Computed values

TiFeNiZn (F-43m, no. 216) by r2SCAN meta-GGA -> real relative permittivity (n² − k²) at 633 nm 6.7, ε_2 at 633 nm 23
LaCoRuB2 (I-4m2, no. 119) by r2SCAN meta-GGA -> real relative permittivity (n² − k²) at 633 nm 5.2, ε_2 at 633 nm 18